Computed values

LDA run on WHfTe4 (space group P-6m2), on the lattice of WReTe4 finished: density of states within about 0.2 eV of the Fermi level = 0.327 states/eV per atom